crystal; system; functional; remark; atoms-in-molecules (AIM) charge on Ru in the ground state [e]; net Bader charge of the core-ionized ruthenium atom, core-hole charge included [e]; peak-to-peak variation of the initial-state ruthenium 3d5/2 shift among like atoms [eV]
(2×2)-O/Ru(0001) (0.25 ML, hcp hollow); "surface Ru atom (bonded to O and 9 Ru, and to F of the adsorbate; 1.2 Å below the adsorbate-free surface's top heavy atom; one of 3 alike) beside reacted SF4 (split into F3S (on Ru) and F (on Ru)), adsorption density 0.99 nm⁻²"; r2SCAN on r2SCAN+rVV10 geometries; other products may be lower; 0.39; 0.06; 0.10